Calculated properties

La$_{2}$OsAgC (#123); r²SCAN; calculated band gap with spin-orbit coupling 0.00 eV
W$_{2}$Mo$_{3}$Si$_{3}$ (#72); r²SCAN; calculated band gap with spin-orbit coupling 0.00 eV
MoRhPt$_{4}$ (#12); r²SCAN; calculated band gap with spin-orbit coupling 0.00 eV
Zn$_{3}$Mn$_{2}$Ta$_{6}$O$_{20}$ (#1); HSE; calculated band gap with spin-orbit coupling 3.01 eV
Ir2ZnB (Cmcm); r²SCAN; calculated band gap with spin-orbit coupling 0.00 eV
YPt4ZnAl2 (R-3m); r²SCAN; calculated band gap with spin-orbit coupling 0.00 eV
Pt$_{2}$NiGa (#139); r²SCAN; calculated band gap with spin-orbit coupling 0.00 eV
ScHf3N2 (P-3m1); r²SCAN; calculated band gap with spin-orbit coupling 0.00 eV
CaAgBi2 (P4/nmm); r2SCAN+rVV10; calculated band gap with spin-orbit coupling 0.00 eV
Hf2ZrPd4As4 (Pm); HSE; calculated band gap with spin-orbit coupling 0.00 eV
Y$_{6}$SbP$_{2}$Te$_{3}$ (#12); r2SCAN+rVV10; calculated band gap with spin-orbit coupling 0.00 eV
TaFe3 (Fm-3m); r²SCAN; calculated band gap with spin-orbit coupling 0.00 eV